gas-phase abstraction Mo((CH3)3CN)2(N(CH3)2)2 + H → Mo(CH3C(CH2)(CH3)N)((CH3)3CN)(N(CH3)2)2 + H2 / r²SCAN-D4//ωB97X-D3(BJ) (remark: the same calculation in ωB97M-V missed its lab check on activation energies) / activation enthalpy at 298 K (from separated reactants, doublet path): 8.8 kJ/mol
gas-phase reaction MoOF4 + cyclo[OSiH2OSiH2] → MoO(OSiH2OSiH2F)F3, second reactant: a molecular model of a siloxane ring of two Si; surface modeled: silica / PW6B95-D3(BJ)//ωB97X-D3(BJ) (remark: not checked against measurements) / activation enthalpy at 298 K (from separated reactants, singlet path): -33.2 kJ/mol
gas-phase reaction Al(N(CH3)2)2F → AlH(N(CH3)2)F + CH3NCH2 / r²SCAN-D4//PBE0-D3(BJ) (remark: the same calculation in ωB97M-V missed its lab check on main-group barriers; the saddle lies below the separated products) / activation enthalpy at 298 K (one step): 157.6 kJ/mol
the gas-phase oxidative addition Rh(acac)(cod) + SiH4 → RhH(SiH3)(acac)(cod), acac: acetylacetonate, cod: 1,5-cyclooctadiene / ωB97M-V//ωB97X-D3(BJ) (remark: this method missed its lab check on activation energies) / activation enthalpy at 298 K (from separated reactants, singlet path): 29.8 kJ/mol
gas-phase reaction Mo(N(CH3)2)4 + SiH3OH → Mo(N(CH3)2)3(OSiH3) + HN(CH3)2, second reactant: a molecular model of a lone silanol, in its smallest model; surface modeled: silica / PBE0-D3(BJ)//ωB97X-D3(BJ) (remark: not checked against measurements) / activation enthalpy at 298 K (from separated reactants, singlet path): -16.2 kJ/mol
gas-phase reaction Sb(OtBu)3 + H2O → Sb(OH)(OtBu)2 + tBuOH / ωB97M-V//PBE0-D3(BJ) (remark: not checked against measurements; the barrier from the reactants' complex may be much higher) / activation enthalpy at 298 K (one step, from separated reactants): 42.6 kJ/mol / Gibbs energy of activation at 298 K and 1 bar (one step, from separated reactants): 93 kJ/mol / Gibbs energy of activation at 500 K and 1 bar (one step, from separated reactants): 128 kJ/mol / Gibbs energy of activation at 700 K and 1 bar (one step, from separated reactants): 161 kJ/mol
gas-phase reaction SiH2Me2 + NH3 → SiHMe2(NH2) + H2 / PBE0-D3(BJ) (remark: not checked against measurements; the barrier from the reactants' complex may be much higher) / activation enthalpy at 298 K (one step, from separated reactants): 152.6 kJ/mol / activation entropy at 298 K and 1 bar (one step, from separated reactants): -141 J/(mol K)
gas-phase reaction AlH2(OiPr) → AlH3 + Me2CO / PBE0-D3(BJ) (remark: not checked against measurements; the saddle lies below the separated products) / activation enthalpy at 298 K (one step): 121.3 kJ/mol / activation entropy at 298 K and 1 bar (one step): -4 J/(mol K)
gas-phase reaction TeEt2 + HF → TeEtF + C2H6 / r²SCAN-D4//PBE0-D3(BJ) (remark: not checked against measurements; the barrier from the reactants' complex may be much higher) / activation enthalpy at 298 K (one step, from separated reactants): 186.9 kJ/mol
In(CH3)3 + SiH2Cl2 → InH(CH3)2 + SiHCl2CH3 (gas-phase ligand exchange) / ωB97M-V//ωB97X-D3(BJ) (remark: not checked against measurements) / activation enthalpy at 298 K (from separated reactants, singlet path): 77.2 kJ/mol
the gas-phase reaction Ta(NMe2)5 + H2S → Ta(NMe2)4(SH) + HNMe2 / r²SCAN-D4//PBE0-D3(BJ) (remark: not checked against measurements; the barrier from the reactants' complex may be much higher) / activation enthalpy at 298 K (one step, from separated reactants): 1.1 kJ/mol
the gas-phase reaction HfCpCl3 + Si(OCH3)(OSiH3)3 → Hf(OSi(OSiH3)3)Cl3 + cyclo[CH(CH3)CHCHCHCH], second reactant: a molecular model of a methoxy group; surface modeled: silica / ωB97M-V//ωB97X-D3(BJ) (remark: not checked against measurements; another of the model's groups binds in the highest saddle, which may lie too low) / activation enthalpy at 298 K (from separated reactants, singlet path): 230.5 kJ/mol